First-principles data

We ran HSE06 hybrid DFT on a neutral platinum vacancy defect in MgPdPtTi in F-43m (supercell of 32 atoms) and found that its density of states within about 0.4 eV of the Fermi energy is 0.517 states/eV per atom.

When a neutral In vacancy (site 2 of 2) in CaIn6Ga in P4/mmm (32-atom cell) is calculated with DFT-LDA, the density of states within about 0.4 eV of the Fermi energy is 0.486 states/eV per atom.